Simulation summary

Task: estimate the HSE06-D3(BJ)//r2SCAN+rVV10 result for the reaction Al(CH3)3* → Al vacancy + Al(CH3)3(g) at a top Al atom (originally bonded to 3 O and 3 F) on fluorinated α-phase Al₂O₃(0001) with 15.3 F per square nanometre (1.37 nm² supercell) (remark: not checked against measurements).
Answer: energy change on desorption of the etch product 0.76 eV

Task: estimate the r2SCAN + Landauer transport result for substitutional Cl on Cu sites at the θ-CuAl₂ (101)[010] symmetric tilt boundary (areal solute density 4.34 atoms/nm²) (remark: this method missed its lab check on pure metals' clean boundaries; a lower structure of the clean boundary exists; the solute changed the boundary's structure).
Answer: excess specific resistance relative to the clean boundary 0.289 fΩ m², AR 0.959 fΩ m², 1 − T̄ (T̄ = mean electron transmission probability) 48.4 % and Landauer–Büttiker conductance per unit area 0.5047 ×10¹⁵ S/m²

Q: What does r2SCAN ΔSCF on r2SCAN+rVV10 geometries give for a surface Ti atom (bonded to 7 Si, and to F of the adsorbate; 0.1 Å above the adsorbate-free surface's top heavy atom; one of 3 alike) beside reacted WF6 (split into F4W (on Si and Ti), F (on Si and Ti) and F (on Ti)) on bare C54-TiSi2(001) (coverage 0.64 per nm²) (remark: its lab check passed, but had no case like this; the thin slab distorts; the surface is metastable, as it has a lower form; its calibration, in a metal, may not carry over; other products may be lower)?
A: The Ti 2p3/2 core-level binding energy (CLBE, Fermi-level reference, aligned to one measured peak) is 454.32 eV.

Task: estimate the CCSD(T)//ωB97X-D3(BJ) result for the ionizing electron–SiH₂(PH₃) collision producing SiH₂ + PH₃⁺ + 2e in the gas phase (remark: not checked against measurements).
Answer: 0 K thermochemical threshold energy 10.75 eV

Q: What does ωB97M-V//ωB97X-D3(BJ) give for H⁻ formation from gas-phase C₂H⁻ by neutral loss of C2 (parent molecule: ethynyl radical) (remark: not checked against measurements)?
A: The 0 K dissociation energy is 7.34 eV.

Q: What does B2GP-PLYP-D3(BJ)//ωB97X-D3(BJ) give for gaseous Hf(SH) (name: (sulfanyl)hafnium) (remark: not checked against measurements; spin-contaminated; the neutral has a lower form)?
A: The first vertical ionization energy is 6.72 eV, the adiabatic IP is 6.64 eV, the vertical electron affinity is 0.51 eV and the adiabatic electron affinity (AEA) for forming the rearranged anion is 2.83 eV.

Task: estimate the transition-state theory on rev-vdW-DF2//r2SCAN+rVV10 result for the reaction SiMe2(nBu)(NMe2) → SiMe2(nBu)* + NMe2* (SiMe2(nBu)(NMe2) = butyl(dimethylamino)dimethylsilane) on clean (110) facet of Mo (1.12 nm² surface unit cell, gas-phase pressure of 10 Pa) (remark: this method missed its lab check on sticking probabilities; crowded by its periodic images; the product can fall back, so it assumes a further step that takes 1 s; with estimated vibrations).
Answer: log10 of the net turnover frequency in s⁻¹ at 150 °C, neglecting competing reactions 4.3, log10 of the net turnover frequency in s⁻¹ at 250 °C, neglecting competing reactions 3.7, log10 of the net turnover frequency in s⁻¹ at 350 °C, neglecting competing reactions 0.5 and log10 of the net turnover frequency in s⁻¹ at 450 °C, neglecting competing reactions -1.9

Q: What does r2SCAN with a full core hole give for an O atom (neighbours Ga at 1.82 Å (which has 5 O), In at 2.06 Å (7 O), In at 2.10 Å (6 O)) in amorphous ternary oxide containing indium and gallium in a mole ratio of 3 to 1 (pristine structure from quench run 2, 1 eV line broadening, absolute energy scale set by the measured peak of ZnO) (remark: not checked against measurements; a learned potential made the glass)?
A: The O K-edge XANES peak height (absolute cross section, peak 1 of 3) is 0.72 Mb, the oxygen K-edge photoabsorption cross section at peak 2 of 3 is 0.87 Mb and the maximum cross-section of the 3rd of 3 peaks in the O K-edge absorption spectrum is 0.54 Mb.